SbHF⁻ formation by electron attachment to gas-phase SbH₂F with loss of a neutral hydrogen atom / ωB97M-V//ωB97X-D3(BJ) (remark: not checked against measurements) / thermochemical threshold energy at 0 K: 1.33 eV
GaClBr⁻ formation by electron attachment to gas-phase GaClBr₂ with loss of a neutral bromine atom / CCSD(T)//ωB97X-D3(BJ) (remark: not checked against measurements) / thermochemical threshold energy at 0 K: 0.41 eV
gas-phase dissociative ionization e⁻ + HfF(NMe2)3 → Hf(NMe2)3⁺ + F + 2 e⁻ / ωB97M-V//ωB97X-D3(BJ) (remark: not checked against measurements) / thermochemical threshold energy at 0 K: 12.37 eV
the gas-phase dissociative electron attachment e⁻ + Ir(PF3) → Ir + PF3⁻ / B2GP-PLYP-D3(BJ)//ωB97X-D3(BJ) (remark: not checked against measurements; includes a large, rough spin-orbit shift) / thermochemical threshold energy at 0 K: 3.13 eV
gas-phase ion-pair formation e⁻ + InMe3(py) → InMe2(py)⁺ + CH3⁻ + e⁻, py: pyridine / PBE0-D3(BJ)//ωB97X-D3(BJ) (remark: not checked against measurements) / thermochemical threshold energy at 0 K: 7.49 eV
the gas-phase ion-pair formation e⁻ + IrH2F → IrH2⁺ + F⁻ + e⁻ / ωB97M-V//ωB97X-D3(BJ) (remark: not checked against measurements) / thermochemical threshold energy at 0 K: 9.47 eV
gas-phase negative ion formation via e⁻ + WFCl₃ → WCl₃ + F⁻ / ωB97M-V//ωB97X-D3(BJ) (remark: not checked against measurements) / thermochemical threshold energy at 0 K: 1.74 eV
gas-phase negative ion formation via e⁻ + NClBr → NCl + Br⁻ / ωB97M-V//ωB97X-D3(BJ) (remark: not checked against measurements) / thermochemical threshold energy at 0 K: -1.87 eV
Mo(O)H⁻ formation by electron attachment to gas-phase MoO₂H with loss of a neutral oxygen atom / ωB97M-V//ωB97X-D3(BJ) (remark: not checked against measurements; a ground state's spin is unsure) / thermochemical threshold energy at 0 K: 5.09 eV
GeOBr + Br⁺ + 2e⁻ channel in the electron ionization of gas-phase GeOBr₂ / B2GP-PLYP-D3(BJ)//ωB97X-D3(BJ) (remark: not checked against measurements) / thermochemical threshold energy at 0 K: 14.60 eV
gas-phase electron-impact dissociative ionization e + AlCl(SH) → AlCl⁺ + SH + 2e / ωB97M-V//ωB97X-D3(BJ) (remark: not checked against measurements) / thermochemical threshold energy at 0 K: 11.13 eV
gas-phase dissociative ionization e⁻ + Ge(tBu)Cl3 → GeCl3 + tBu⁺ + 2 e⁻ / B2GP-PLYP-D3(BJ)//ωB97X-D3(BJ) (remark: not checked against measurements) / thermochemical threshold energy at 0 K: 9.90 eV
electron-impact fragmentation of SbH₂I gas into the cation SbH₂⁺ and the atomic anion I⁻ / PBE0-D3(BJ)//ωB97X-D3(BJ) (remark: not checked against measurements) / thermochemical threshold energy at 0 K: 7.92 eV
RhFCl + Cl⁺ + 2e⁻ channel in the electron ionization of gas-phase RhFCl₂ / PBE0-D3(BJ)//ωB97X-D3(BJ) (remark: not checked against measurements) / thermochemical threshold energy at 0 K: 15.09 eV
gas-phase dissociative ionization e⁻ + BMe2I → BMeI + CH3⁺ + 2 e⁻ / ωB97M-V//ωB97X-D3(BJ) (remark: not checked against measurements) / thermochemical threshold energy at 0 K: 14.27 eV
GeCl(NH₃) + Cl⁺ + 2e⁻ channel in the electron ionization of gas-phase GeCl₂(NH₃) / r²SCAN-D4//ωB97X-D3(BJ) (remark: not checked against measurements) / thermochemical threshold energy at 0 K: 17.20 eV
gas-phase dissociative ionization e⁻ + AlH3(NHMe2) → AlH2(NHMe2) + H⁺ + 2 e⁻ / PBE0-D3(BJ)//ωB97X-D3(BJ) (remark: not checked against measurements) / thermochemical threshold energy at 0 K: 17.17 eV
gas-phase negative ion formation via e⁻ + MoO₂F₂ → MoOF₂ + O⁻ / B2GP-PLYP-D3(BJ)//ωB97X-D3(BJ) (remark: not checked against measurements) / thermochemical threshold energy at 0 K: 5.24 eV
reaction ZnH(OH)(g) + e⁻ → Zn(OH)⁺(g) + H(g) + 2e⁻ / r²SCAN-D4//ωB97X-D3(BJ) (remark: not checked against measurements) / thermochemical threshold energy at 0 K: 12.26 eV
gas-phase negative ion formation via e⁻ + C₂H₅ → CH₃CH + H⁻, parent molecule: ethyl radical / r²SCAN-D4//ωB97X-D3(BJ) (remark: not checked against measurements; a ground state's spin is unsure) / thermochemical threshold energy at 0 K: 3.77 eV
gas-phase ion-pair formation e⁻ + SiH3Ph → SiH3⁻ + Ph⁺ + e⁻ / B2GP-PLYP-D3(BJ)//ωB97X-D3(BJ) (remark: not checked against measurements) / thermochemical threshold energy at 0 K: 11.09 eV
gas-phase dissociative electron attachment e⁻ + SnMe(NMe2)3 → Sn(NMe2)3 + CH3⁻ / PBE0-D3(BJ)//ωB97X-D3(BJ) (remark: not checked against measurements) / thermochemical threshold energy at 0 K: 2.59 eV
the gas-phase dissociative electron attachment e⁻ + SnCl3I → SnCl3⁻ + I / PBE0-D3(BJ)//ωB97X-D3(BJ) (remark: not checked against measurements) / thermochemical threshold energy at 0 K: -1.58 eV
gas-phase DEA channel ZnF(OH) + e⁻ → ZnF + OH⁻ / CCSD(T)//ωB97X-D3(BJ) (remark: not checked against measurements) / thermochemical threshold energy at 0 K: 2.49 eV